DFT results

1. SiC (space group P63mc), O on C's site at the triple Shockley stacking fault (5,3) on (0001), 4H polytype, Zhdanov numbers counted towards the Si face, charge 0: r2SCAN (VASP) Bader charge of O (on the site nearest the fault plane) -1.7 e, shortest O-Si distance (on the site nearest the fault plane) 1.874 Å, displacement of O off its site (on the site nearest the fault plane) 0.28 Å, Bader charge of O (far from the fault) -1.7 e, shortest O-Si distance (far from the fault) 1.675 Å, displacement of O off its site (far from the fault) 0.71 Å